DFT results

A sheet of Sn2SSe3 (P-1) (2 layers) was studied in HSE06+D3, where its calculated energy band gap equals 1.50 eV. Within r2SCAN+D3(BJ), the (010) surface of ScO2 (C2/m) (6.7 Å film) is found to have a calculated energy band gap of 3.39 eV.